Compound, Space group, System, Functional, Result
trigonal LiPdGaF6, P-31c, -1% biaxial strain in the (0001) plane, DFT (PBEsol), V/N 11 Å^3/atom
Ba2FeNbO6, P4/mmm, -, DFT (PBEsol), net magnetization 0.4 μB/atom
WMoS2Se2, P3m1, at 2 GPa, PBE+D3(BJ), relative change in volume ΔV/V0 -3.304 %
monoclinic ordered Ge0.25Si0.75O2, P2/m, -3.6% uniaxial strain along [100], GW (G0W0@PBE), computed Eg 6.2 eV
HgZnSTe, Pmm2, -0.8% biaxial strain in the (001) plane, Stillinger-Weber (force field), wavenumber of the lowest-lying optical phonon at the Brillouin zone centre (negative if imaginary) 83.04 1/cm
monoclinic Sr4RuIrO8, C2/m, -, DFT (PBEsol), E_form -2.1 eV atom⁻¹
defect chalcopyrite ZnGa2Te4, -, -, SCAN, reciprocal of the direction-averaged inverse hole effective mass 0.211 m_0
monoclinic ordered Ge1.5Si1.5N4, Pm, -0.5% uniaxial strain along [001], rev-vdW-DF2, computed minimum direct energy gap 3.212 eV